Within DFT (r2SCAN), LuFeC2 (Amm2) is found to have a γ (most stable face and termination) of 1.67 J/m² and a work function of the most stable termination of the lowest-energy surface of 3.56 eV. hexagonal Hf₂S (P6₃/mmc) was studied in DFT (r2SCAN), where its γ (most stable face and termination) equals 1.47 J/m² and its work function of the most stable termination of the lowest-energy surface equals 4.93 eV. Ta3NbW (C2/m) was studied in DFT (r2SCAN), where its γ (most stable face and termination) equals 2.43 J/m² and its work function of the most stable termination of the lowest-energy surface equals 4.76 eV. crednerite CuMnO₂ was studied in r2SCAN+rVV10, where its γ (most stable face and termination) equals 0.59 J/m². Within DFT (r2SCAN), monoclinic Sc₂NiGa₃ (Cm) is found to have a γ (most stable face and termination) of 1.43 J/m². Within DFT (r2SCAN), orthorhombic FeZn₂ (Cmcm) is found to have a γ (most stable face and termination) of 0.79 J/m² and a work function of the most stable termination of the lowest-energy surface of 4.18 eV. Within DFT (r2SCAN), orthorhombic Sc₆GaSi₂ (Immm) is found to have a γ (most stable face and termination) of 1.31 J/m². Within DFT (r2SCAN), Hf2Sn (P63/mmc) is found to have a γ (most stable face and termination) of 1.37 J/m² and a work function of the most stable termination of the lowest-energy surface of 4.15 eV. tetragonal ZrGeTe (P4/nmm) was studied in r2SCAN+rVV10, where its γ (most stable face and termination) equals 0.25 J/m² and its work function of the most stable termination of the lowest-energy surface equals 4.82 eV. Within DFT (r2SCAN), monoclinic Hf₂Fe₇ (C2/m) is found to have a γ (most stable face and termination) of 2.25 J/m² and a work function of the most stable termination of the lowest-energy surface of 4.57 eV. hexagonal InTaSe₂ (P6̄m2) was studied in DFT (PBEsol), where its γ (most stable face and termination) equals 0.21 J/m² and its work function of the most stable termination of the lowest-energy surface equals 5.35 eV. orthorhombic Cu₃ScO₆ (Cmmm) was studied in DFT (r2SCAN), where its γ (most stable face and termination) equals 0.87 J/m².